{"compound": "4H-SiC, doped with 10^17.9 cm⁻³ Al, grown at 1400 °C with anion share 1 and 10^−3 bar of hydrogen, annealed at 1250 °C", "method": "HSE06 defect energies in mass action", "remark": "hydrogen from H2 or its compound with the anion, whichever gives it the lower chemical potential", "log10 of the p-type carrier density in 1/cm³": 16.98, "chemical-potential supersaturation [eV]": -0.745}
{"compound": "GaSb grown in a hydrogen ambient (10^−1 bar, 700 °C, anion share 1) with Be at a doping level of 10^18.3 cm⁻³ and given a post-growth anneal at 400 °C", "method": "VASP (PBEsol with hybrid band edges)", "log10 of the p-type carrier density in 1/cm³": 18.39, "EA − EV [eV]": 0.0101, "log10 of the number of compensating elementary charges per cm³": 15.98, "chemical-potential supersaturation [eV]": -0.740}
{"compound": "Ge, doped with 10^18.5 cm⁻³ Ga, grown at 700 °C", "method": "VASP (PBEsol)", "log10 of the p-type carrier density in 1/cm³": 18.89, "EA − EV [eV]": 0.00790, "chemical-potential supersaturation [eV]": -0.984}
{"compound": "GaAs grown in a hydrogen ambient (10^−1 bar, 500 °C, anion share 0.8) with Be at a doping level of 10^19.2 cm⁻³ and given a post-growth anneal at 400 °C", "method": "Our DFT code (r2SCAN)", "log10 of the p-type carrier density in 1/cm³": 19.20, "log10 of the number of compensating elementary charges per cm³": 13.08, "chemical-potential supersaturation [eV]": -0.239}
{"compound": "InP, doped with 10^19.6 cm⁻³ Mg, grown at 600 °C with anion share 0.7", "method": "VASP (PBEsol with hybrid band edges)", "log10 of the p-type carrier density in 1/cm³": 16.64, "log10 of the solubility limit in cm⁻³": 17.33, "chemical-potential supersaturation [eV]": 0.297}
{"compound": "ZnSe:N (N_N = 10^15.87 cm⁻³, T_growth = 900 °C, anion share = 0.45)", "method": "VASP (PBEsol)", "log10 of the p-type carrier density in 1/cm³": 16.14, "EA − EV [eV]": 0.0820, "log10 of the number of compensating elementary charges per cm³": 12.33, "chemical-potential supersaturation [eV]": -0.316}
{"compound": "SnSe, doped with 10^17.5 cm⁻³ K, grown at 700 °C with anion share 1", "method": "VASP (PBEsol with hybrid band edges)", "log10 of the p-type carrier density in 1/cm³": 19.75, "log10 of the number of compensating elementary charges per cm³": 15.94, "chemical-potential supersaturation [eV]": -0.514}
{"compound": "beryllium-doped GaAs containing 20 mol% GaP, with a dopant concentration of 10^18.8 cm⁻³, grown at 900 °C and anion share 0.5", "method": "VASP (PBEsol with hybrid band edges)", "log10 of the p-type carrier density in 1/cm³": 18.79, "chemical-potential supersaturation [eV]": -0.567}